1. F-43m AlAs(100) on I-42d ZnSnAs2(100), fit 3: r2SCAN+rVV10 (remark: not checked against measurements) barrier height for holes going from AlAs to ZnSnAs₂ -0.69 eV, barrier height for electrons going from ZnSnAs₂ to AlAs 0.70 eV
2. rhombohedral LaAlO₃(112̄0)/cubic Bi₂Sn₂O₇(110) heterointerface: r2SCAN+rVV10 with HSE06 band edges (remark: this method missed its lab check) barrier height for holes going from LaAlO₃ to Bi₂Sn₂O₇ 0.45 eV, barrier height for electrons going from Bi₂Sn₂O₇ to LaAlO₃ 2.37 eV
3. tetragonal Pb₂ZrTiO₆(100) [perovskite (110)]/orthorhombic Sc₂Te₃(001) heterointerface: r2SCAN+rVV10 with HSE06 band edges barrier height for holes going from Pb₂ZrTiO₆ to Sc₂Te₃ -2.75 eV, barrier height for electrons going from Sc₂Te₃ to Pb₂ZrTiO₆ 0.10 eV
4. P4/nmm Bi2OS2(001) on R-3m YOF(0001): r2SCAN+rVV10 with HSE06 band edges barrier height for holes going from Bi₂OS₂ to YOF 2.07 eV, barrier height for electrons going from YOF to Bi₂OS₂ -3.92 eV